Crystal & System & Method & Remark & Result \\
\hline
RhOCl2 → RhCl2 + O (gas phase) & - & ωB97M-V//ωB97X-D3(BJ) & not checked against measurements; unsure, as CCSD(T) disagrees & bond dissociation energy at 0 K 3.12 eV \\
amorphous In2O3 & O atom (neighbours In at 2.08 Å (which has 4 O), In at 2.19 Å (4 O), In at 2.24 Å (5 O), In at 2.29 Å (7 O); 2.55 Å from the defect) at an O vacancy (charge 0; the missing O was bonded to 3 In; nearest metals In at 1.8 Å, In at 1.8 Å, In at 2.5 Å, In at 3.4 Å and In at 3.7 Å), 1 eV broadening, energy scale calibrated to ZnO's measured peak & r2SCAN with a full core hole & not checked against measurements; a learned potential made the glass & peak cross-section of the O K-edge absorption (1st of 3 peaks) 1.09 Mb; peak cross-section of the O K-edge absorption (2nd of 3 peaks) 0.60 Mb; peak cross-section of the O K-edge absorption (3rd of 3 peaks) 0.47 Mb \\